DFT results

crystal & symmetry & theory & remark & enthalpy of formation [eV per atom] \\
\hline
Ti₂Ta₃WC₃ & #156 & r²SCAN & - & -0.65 \\
LiBeSb & #216 & PET-MAD-S 1.6 (machine-learned potential) & - & -0.24 \\
In₂AsSb & #31 & GGA-PBEsol & - & -0.12 \\
BaSrRhGe & #160 & PET-MAD-S 1.6 (machine-learned potential) & - & -0.59 \\
K3LiO2 & Pn-3m & HSE & - & -0.97 \\
CaRu₂SiGe & #107 & HSE & - & -0.73 \\
Sr₂Ag₂AsPO₈ & #38 & WC & - & -1.95 \\
TiIr₂ & #65 & r²SCAN+rVV10 & - & -0.85 \\
KNaZnTe₂ & #119 & DFT-LDA & - & -0.68 \\
CdGaSbSe & #160 & PET-OMat-S (machine-learned potential) & - & -0.37 \\
TlSnI3 & R-3 & GGA-PBEsol & - & -0.71 \\
Ga₅AlP₄Sb₂ & #25 & r²SCAN & - & -0.40 \\
Zn₃WN₄ & #121 & HSE & - & -0.28 \\
SrZrO₂Se & #99 & HSE & doubtful: it includes the strain energy of another functional's geometry & -2.95 \\
Ti₄Si₃GeTe₄ & #121 & OFR2 & doubtful: it relaxed to a cell whose proportions differ from the given one's by over 8% & -0.65 \\
Rb₂AgRhF₆ & #225 & r²SCAN & - & -2.27 \\